When EtCOOH adsorbed on Ru(0001), with a quarter layer of O in hcp hollows (2×2) (coverage 0.99 per nm², intact) is calculated with r2SCAN+rVV10, the shortest bond from adsorbate O to surface Ru is 2.12 Å, the shortest hydrogen bond (O-H···O, from the adsorbate's H to the acceptor) is 1.62 Å, the largest change in C-O bond length on adsorption is -0.050 Å and the largest change in O-H bond length on adsorption is 0.035 Å.